First-principles data

formula & symmetry & theory & phonon-limited in-plane resistivity ρ_ab at 300 K [micro-ohm cm] & phonon-limited resistivity along the c axis at 300 K [micro-ohm cm] & electron-phonon coupling constant λ & mean free path of electrons at 300 K [nm] & experimental value \\
\hline
Ti3SiN2 & P63/mmc & r2SCAN & 49.45 & 61.99 & 0.520 & 3.517 & - \\
Mg2HfIn & P4/mmm & r2SCAN & 13.77 & 15.22 & 0.194 & 13.83 & - \\
ZrReSi & P-62m & PBEsol & 68.66 & 25.79 & 0.175 & 9.263 & - \\
Ti4Mo & R-3m & PBEsol & 72.01 & 59.96 & 0.943 & 2.364 & Ti0.8Mo0.2 (alloy, Im-3m): resistivity 118 μΩ cm (298 K) \\